Calculated properties

As measured, CdS (P63mc) at ambient pressure has an electron mass of 0.21 m_e (average weighted mass). DFT-PBEsol gives hexagonal cadmium sulfide (at 3 GPa) a mean electron mass of 0.12 m_e.
Experiment gives unstrained B (β-rhombohedral, R-3m) an electron mass of 4.5 m_e. vdW-DF2 gives α-boron (#166) (-2% biaxial strain in the (0001) plane) (remark: doubtful) a mean electron mass of 1.33 m_e.
DFT-PBEsol gives B6O (boron suboxide) (#166) (-1% biaxial strain in the (0001) plane) a mean electron mass of 0.33 m_e.
DFT-PBEsol gives ordered Li2Se0.75S0.25 (#221) a mean electron mass of 0.37 m_e.
When GaP (F-43m) is measured, the electron mass is 0.35 m_e (zincblende, X minimum). DFT-PBEsol predicts that GaP (gallium phosphide) has a mean electron mass of 0.31 m_e.
revPBE+D3 gives zinc-blende aluminum phosphide (#216) (-0.5% biaxial strain in the (001) plane) a mean electron mass of 0.33 m_e.
PW91 gives antifluorite Rb2S (Fm-3m) (+1.5% uniaxial strain along [001]) a mean electron mass of 0.34 m_e.
PBE+D3 predicts that B2PSb (#160) has a mean electron mass of 0.31 m_e.
PBEsol+SOC gives AlBAs2 (#115) (remark: doubtful) a mean electron mass of 0.42 m_e.
DFT-r2SCAN predicts that MgIn2GeN4 (#82) has a mean electron mass of 0.14 m_e.
DFT-PBEsol predicts that InAl2P3 (#119) (remark: doubtful) has a mean electron mass of 0.33 m_e.
DFT (LDA) gives KNbO2 (#194) a mean electron mass of 0.63 m_e.
DFT (LDA) gives CaAlSiH (#156) (-2% biaxial strain in the (0001) plane) (remark: doubtful: the gap is so narrow that the bands may be inverted) a mean electron mass of 0.38 m_e.
revPBE+D3 gives KO (P63/mmc) (remark: doubtful: it relaxed to a cell whose proportions differ from the given one's by over 8%) a mean electron mass of 1.31 m_e.
In experiments on CdSe (P63mc), the electron mass is 0.13 m_e (wurtzite, 300 K). WC predicts that cadmoselite (cadmium selenide) has a mean electron mass of 0.05 m_e.
SCAN gives RbN3 (rubidium azide) (#123) (at 8 GPa) a mean electron mass of 0.58 m_e.